r²SCAN+rVV10 gives Mg2Sn (111) [Fm-3m] with a LaCuOS (101) [P4/nmm] overlayer a separation work of 0.848 J/m2, a closest atomic contact across the interface of 1.98 Å and an interface dipole of 0.127 eV.

r²SCAN+rVV10 predicts that ZrCoBi (100) [F-43m] with a ScN (100) [Fm-3m] overlayer has a separation work of 1.46 J/m2, a closest atomic contact across the interface of 1.89 Å and an interface dipole of -0.150 eV.

r²SCAN+rVV10 predicts that Ge2Sb2Te5 (0001) [P-3m1] with a Zn (0001) [P63/mmc] overlayer (remark: this method failed a lab check: work of separation) has a separation work of 0.493 J/m2.

r²SCAN+rVV10 predicts that Pm-3m SrTiO3(110) on R-3m B6As(01-12) has a separation work of 2.55 J/m2, a closest atomic contact across the interface of 1.44 Å and an interface dipole of -1.56 eV.

r²SCAN+rVV10 predicts that PaN (100) [Fm-3m] with a Pt (100) [Fm-3m] overlayer has a separation work of 4.85 J/m2, a closest atomic contact across the interface of 2.62 Å and a ΔΦ (film relative to the substrate) of 3.13 eV.

r²SCAN+rVV10 gives P63/mmc BN(0001) on C2/m In2Si2O7(110) a separation work of 0.348 J/m2, a closest atomic contact across the interface of 2.74 Å and an interface dipole of -0.354 eV.

r²SCAN+rVV10 gives ThRh3 (100) [Pm-3m] with a TaNi3 (001) [Pmmn] overlayer, fit 4 a separation work of 4.53 J/m2, a closest atomic contact across the interface of 2.32 Å and a ΔΦ (film relative to the substrate) of 0.155 eV.

r²SCAN+rVV10 predicts that La2Pd2O5 (100) [P42/m] with a CaF2 (111) [Fm-3m] overlayer has a separation work of 0.695 J/m2, a closest atomic contact across the interface of 2.25 Å and an interface dipole of -0.151 eV.

r²SCAN+rVV10 gives Sc2S3 (001) [Fddd] with a TaN (10-10) [P-6m2] overlayer (remark: this method failed a lab check: work of separation) a separation work of 0.592 J/m2.

r²SCAN+rVV10 predicts that Ni (001)/olivine-type BeAl2O4 (100) (remark: this method failed a lab check: a work of adhesion's change between two substrates) has an ideal work of separation (W_sep) of 1.95 J/m2, a work of adhesion (capped at twice the metal surface energy) of 1.95 J/m2 and an equilibrium wetting angle θeq of 109 degrees.

r²SCAN+rVV10 predicts that CuScS2 (11-20) [P3m1] with an YSi2 (001) [I41/amd] overlayer (remark: this method failed a lab check: work of separation) has a separation work of 1.15 J/m2.

r²SCAN+rVV10 predicts that Fd-3m MgAl2O4(111) on C2/c Ta2O5(100) has a separation work of 2.62 J/m2, a closest atomic contact across the interface of 1.96 Å and an interface dipole of -3.66 eV.

r²SCAN+rVV10 gives InN (0001)A [P63mc] with a K2S3 (110) [Cmc21] overlayer a separation work of 0.791 J/m2, a closest atomic contact across the interface of 1.59 Å and an interface dipole of -1.31 eV.

r²SCAN+rVV10 gives P63/mmc BaAgSb(10-10) on Fm-3m KBr(100) a separation work of 0.359 J/m2, a closest atomic contact across the interface of 2.67 Å and an interface dipole of 1.84 eV.

r²SCAN+rVV10 gives La2Si2O7 (011) [P21/c] with an InGaP2 (112) [P-4m2] [zincblende (110)] overlayer a separation work of 0.714 J/m2, a closest atomic contact across the interface of 2.16 Å and an interface dipole of 2.18 eV.

r²SCAN+rVV10 predicts that Sr2SnS4 (100) [Ama2] with a CuGaS2 (110) [I-42d] overlayer has a separation work of 0.681 J/m2, a closest atomic contact across the interface of 2.28 Å and an interface dipole of 1.88 eV.

r²SCAN+rVV10 predicts that Pm-3m TmAu(110) on Imm2 Cu2GeTe3(010) has a separation work of 1.49 J/m2, a closest atomic contact across the interface of 2.63 Å and a ΔΦ (film relative to the substrate) of -1.01 eV.

r²SCAN+rVV10 gives Fd-3m C(100) on Fm-3m LiCl(100) a separation work of 0.488 J/m2, a closest atomic contact across the interface of 2.67 Å and an interface dipole of 0.0621 eV.

r²SCAN+rVV10 predicts that BaS (100) [Fm-3m] with a Mo3Ge (100) [Pm-3n] overlayer (remark: this method failed a lab check: work of separation) has a separation work of 1.21 J/m2.

r²SCAN+rVV10 gives P21/m Nb2Se3(10-1) on Pnma Co2Si(100) a separation work of 2.02 J/m2, a closest atomic contact across the interface of 2.22 Å and a ΔΦ (film relative to the substrate) of 0.757 eV.

r²SCAN+rVV10 gives K2S3 (010) [Cmc21] with an AgGaTe2 (110) [I-42d] overlayer, fit 2 a separation work of 0.356 J/m2, a closest atomic contact across the interface of 2.32 Å and an interface dipole of 1.85 eV.

r²SCAN+rVV10 predicts that CaO (100) [Fm-3m] with a Pd2Ge (10-11) [P-62m] overlayer (remark: this method failed a lab check: work of separation) has a separation work of 1.19 J/m2.

r²SCAN+rVV10 predicts that BaTiO3 (110) [P4mm] with a RbHoO2 (10-11) [R-3m] overlayer has a separation work of 1.13 J/m2, a closest atomic contact across the interface of 1.87 Å and an interface dipole of -3.45 eV.

r²SCAN+rVV10 gives P42/mnm GeO2(100) on P-3m1 Ge2Sb2Te5(0001) a separation work of 0.269 J/m2, a closest atomic contact across the interface of 3.10 Å and an interface dipole of 1.04 eV.

r²SCAN+rVV10 predicts that Cd (0001)/anti-CdI2-type Ta2C (0001) has an ideal work of separation (W_sep) of 2.78 J/m2, a work of adhesion (capped at twice the metal surface energy) of 0.919 J/m2, an equilibrium wetting angle θeq of 0 degrees and a vertical distance across the interface of 2.44 Å.

r²SCAN+rVV10 predicts that bilayer CoCl2O8 has an interfacial work of separation of 0.192 J/m2, a shear stiffness Ks of 54.2 GPa/nm and a van der Waals gap (nucleus to nucleus) of 0.712 Å.

r²SCAN+rVV10 gives Cu (100) [Fm-3m] with a CoGa3 (100) [P42/mnm] overlayer, fit 4 a separation work of 2.56 J/m2, a closest atomic contact across the interface of 2.36 Å and a ΔΦ (film relative to the substrate) of -0.177 eV.

r²SCAN+rVV10 predicts that Bi2Te2S (0001) [R-3m] with a Ru (0001) [P63/mmc] overlayer (remark: this method failed a lab check: work of separation) has a separation work of 1.58 J/m2.

r²SCAN+rVV10 predicts that GdScO3 (001) [Pnma] with a ScGe (010) [Cmcm] overlayer (remark: this method failed a lab check: work of separation) has a separation work of 1.50 J/m2.

r²SCAN+rVV10 predicts that ZnTe (110) [F-43m] with a LaAlO3 (11-20) [R-3c] overlayer has a separation work of 0.669 J/m2, a closest atomic contact across the interface of 1.97 Å and an interface dipole of -0.807 eV.

r²SCAN+rVV10 gives Fm-3m TiC(100) on Fm-3m MgO(100) (remark: this method failed a lab check: work of separation) a separation work of 2.31 J/m2.

r²SCAN+rVV10 gives Ga2Se3 (010) [Cc] with a Rb2HgO2 (101) [I4/mmm] overlayer, fit 2 a separation work of 0.510 J/m2, a closest atomic contact across the interface of 1.82 Å and an interface dipole of -1.88 eV.